Simulation summary

TiI4* dissociation into TiI3* and I* on Al-terminated Al3Ti(110) with 17.9 preadsorbed Ti atoms per nm², 1.4 nm² surface supercell | optB88-vdW//rev-vdW-DF2 (remark: the same calculation in rev-vdW-DF2 missed its lab check on clean surfaces' barriers; the program warned about an electronic state) | transition-state energy relative to the gas-phase reactant: -7.01 eV | transition-state energy relative to that on the clean surface, both referenced to the gas phase: -4.68 eV
CoSi (P213), V_Co–B complex, boron with 3 Co and 4 Si in its coordination shell | r2SCAN | lowest of the three local vibrational mode energies of B (host atoms fixed): 37 meV | second-lowest of the three local vibrational mode energies of B (host atoms fixed): 55 meV | vibrational quantum hν of B in a rigid host (stiffest of three modes): 69 meV
amorphous In-Ga-Zn-O (In:Ga:Zn = 1:2:1), Zn atom (bonded to 4 O; 3.72 Å from the defect) at interstitial H (charge -1; as a hydroxyl; nearest metals Zn at 2.3 Å, Ga at 2.6 Å, In at 2.7 Å, In at 2.7 Å and In at 2.8 Å) | HSE06 on r2SCAN geometries (remark: such values missed their lab check; a learned potential made the glass; metals trap two of the electrons, and in HSE06 such forms are almost never as stable as charge +1; includes a lasting rearrangement of the glass) | ⁶⁷Zn quadrupolar coupling constant C_Q: 17.5 MHz
Si(100)-(2×1), with one F on each dimer atom, one impact of a neutral 75 eV Ar atom, incident along the normal, on a line that passes 1.31 Å from Si 2.5 Å below the top and 0.63 Å from Si 3.9 Å below the top, slab at 0 K, depths below the host's highest atom, negative above it | r2SCAN molecular dynamics (remark: one trajectory, not a mean) | projectile d_NN (t = 550.6 fs): 2.83 Å
the reaction Sc(Me-amd)Cp2* → Sc(Me-amd)(Cp)* + (Cp)* on Al/Sc-terminated Al3Sc(111) precovered with 2.0 (Cp) per nm², 2.03 nm² cell, Me-amd: N,N'-dimethylacetamidinate | optB88-vdW//rev-vdW-DF2 (remark: the same calculation in rev-vdW-DF2 missed its lab check on clean surfaces' barriers; the path may rise further; only an estimate, as no saddle converged) | reaction barrier measured from the adsorbed reactant: 0.68 eV
the aqueous cleavage of the Zr-N bond of ZrF3-NHZr(OH)3 (a cluster model of the oxidised surface of a nitride of Zr) by OH⁻, 3 further explicit waters, etchant at 1 mol/L, hydrolysis | r2SCAN-D4/SMD//B3LYP-D4 (remark: this method missed its lab check; the metal has fewer neighbors than in many solids, so may react far more easily than its film; the metal may hold too few waters; ωB97M-V's barriers on metals are below measured ones; forms with a further bridge, which can be much lower, were left out) | overall free-energy barrier ΔG‡ (25 °C, largest climb from the reactants or any earlier minimum): 72.8 kJ/mol | log10 of the Eyring rate constant per bond (s⁻¹) at 25 °C and 1 M etchant: 0.0
wurtzite-structure AlN containing 8.33 at.% magnesium and 8.33 at.% silicon relative to total cations, (0001) film biaxially strained by -1%, one Al40Mg4Si4N48 SQS, P reversal in 48 f.u., lowest path found, path unconstrained | r2SCAN+rVV10 | volume per cation at the transition state: 20.91 Å3 | c/a at the transition state: 1.656 | calculated electronic band gap (at the transition state): 3.9 eV
gas-phase oxidative addition Pt(CH3)2(cod) + GeH4 -> PtH(GeH3)(CH3)2(cod) (cod = 1,5-cyclooctadiene), cod: 1,5-cyclooctadiene | ωB97X-D3(BJ) | net charge on the Pt atom in reactant 1 by Hirshfeld partitioning: 0.36 e | reacting Ge-H bond distance in reactant 2: 1.53 Å | Mayer bond index for the Ge-H bond that reacts in the second reactant: 0.96 | Ge Hirshfeld charge (reactant 2): 0.24 e
NH2/OH/NH-terminated a-Si2N2O (1.7, 3.4 and 3.4 groups/nm², respectively), etch step (*N)(*O)2Si(NH2) + HCl(g) → (*N)(*O)2SiCl + NH3(g) (HCl replacing NH2), Si site with initial bond lengths Si-O 1.63, 1.64 Å and Si-N 1.71, 1.72 Å, breaking the 1.71 Å bond, 1.18 nm² cell | transition-state theory on RPBE//r2SCAN+rVV10 (remark: r2SCAN+rVV10 missed its lab check on barriers; a higher saddle may lie on the way; a proton is already shared or passed in the adsorbed state; its edge-sharing tetrahedra may be unusually reactive; one patch of a glass that a learned potential made; one site of one small amorphous model; the saddle covers only a later part of the step; the surface is metastable, as it has a lower form) | log10 of the rate constant in s⁻¹ for passage from the adsorbed state through the TS at 25 °C: -0.5 | log10 of the rate constant in s⁻¹ for passage from the adsorbed state through the TS at 250 °C: 5.3
gaseous NiCpH, name: (cyclopentadienyl)hydridonickel | binary-encounter-Bethe (BEB) theory on G0W0 levels//ωB97X-D3(BJ) (remark: not checked against measurements) | total electron-impact ionization cross section at 10 eV: 0.266 Å² | total electron-impact ionization cross section at 12 eV: 1.07 Å² | total electron-impact ionization cross section at 15 eV: 2.59 Å² | total electron-impact ionization cross section at 20 eV: 5.53 Å² | total electron-impact ionization cross section at 30 eV: 10.0 Å² | total electron-impact ionization cross section at 50 eV: 14.0 Å²
gaseous MgC10H27NSi2, the monomer of Mg2(hmds)2(C4H9)2 (C4H9 has SMILES [CH2-]CCC), from the crystal with space group C2/c, 2 formula units per primitive cell | rev-vdW-DF2 | dipole moment: 0.65 D
amorphous gallium-zinc oxide (2:1 Ga:Zn), O atom (of a hydroxyl; neighbours Zn at 1.89 Å (which has 4 O), Zn at 1.89 Å (4 O); H at 0.992 Å; 0.99 Å from the defect) at interstitial H (charge +1; as a hydroxyl; nearest metals Zn at 2.3 Å, Ga at 2.4 Å, Zn at 2.5 Å, Ga at 2.7 Å and Ga at 3.2 Å) | r2SCAN with half a core hole (remark: such values missed their lab check; a learned potential made the glass; includes a lasting rearrangement of the glass) | defect-induced shift of the same atom's O K-edge onset: 1.13 eV | defect-induced shift of the same atom's O K-edge absorption centroid: 1.31 eV